1. In2BiO5 (C2/c): DFT-PBEsol volume 14.1 Å³/atom
2. tetragonal MoNb (P4/nmm): DFT-r2SCAN lattice constant a 4.549 Å, lattice constant c 6.442 Å, density 9.410 g/cm³, mean distance to the nearest neighbour 2.773 Å, shortest distance between two atoms 2.760 Å
3. hexagonal Al3Cu2Sc (P6/mmm): mBEEF calculated band gap 0.00 eV
4. tetragonal Al5Ni4Ru (P4/m), neutral Ru_Ni defect, 30-atom supercell, elemental reference states: AM05 (remark: doubtful: it includes the strain energy of another functional's geometry) formation energy 0.05 eV
5. monoclinic Mo2WS5Te (Cm), atomically thin sheet, 3L: HSE06+D3(BJ) mean electron effective mass 0.43 m_e
6. trigonal RuFeHfSr3O9 (P3m1): DFT-PBEsol formation energy -2.43 eV/atom
7. monoclinic AuScCaTe3(010) surface (P2_1/m), 10.3 Å thick film: DFT-HSE06 (remark: doubtful: it includes the strain energy of another functional's geometry) surface energy 0.55 J/m2
8. TaWSe3Te (P-6m2), neutral Se vacancy (site 3 of 3), 36-atom cell, from the pure elements: DFT-HSE06 (remark: doubtful: it includes the strain energy of another functional's geometry) formation energy 3.86 eV